Simulation summary

With GGA-PBEsol, we obtain for Ba$_2$KSi$_2$Cl [#65] a density of 3.50 g/cm³ and a states at Fermi level of 0.24 per eV per atom.
With rev-vdW-DF2, we obtain for NbBr$_2$F$_2$ [#139] a density of 3.85 g/cm³, an energy above competing phases of 128 meV/atom and a states at Fermi level of 0.90 per eV per atom.
With r²SCAN, we obtain for RuCaAsF [#129] a plasma energy in r2SCAN of 2.66 eV, a resistivity at 300 K of a square wire 8 nm wide in r2SCAN of 37.9 μΩ cm, a phonon-limited resistivity at 77 K by Ziman's formula in r2SCAN of 4.51 μΩ cm, a rise of the phonon-limited resistivity with temperature at 300 K in r2SCAN of 0.36 % per K, a Drude lifetime of the electrons at 300 K of 23.7 fs and a ratio of the highest to the lowest resistivity by direction in r2SCAN of 457.41.
With HSE, we obtain for Ni$_2$P$_3$S [#2] a calculated band gap of 1.24 eV.
Calculations on TaNaOCl$_4$ [#5] with HSE yield a calculated least direct gap of 4.10 eV.
With r²SCAN, we obtain for B2 ZnYb [#221] a density of 8.87 g/cm³, an energy above competing phases of -57 meV/atom, a cohesive energy of 2.14 eV/atom and a states at Fermi level of 0.89 per eV per atom.
Experimentally, GeTe (R3m) has an electronic permittivity of 36 (295 K). Calculations on GeTe (germanium telluride) [#36] with r2SCAN+rVV10 with independent particles and HSE06's gap yield an electronic permittivity by independent particles of 18.48, a spread of the onset of absorption between polarisations of 0.04 eV, a limiting solar efficiency of a film 30 nm thick of 13.1 % and an absorption coefficient at 589 nm of 38.90 per μm.
With GGA-PBE, we obtain for B2 CdCa a magnetic moment of 0.00 μB per atom.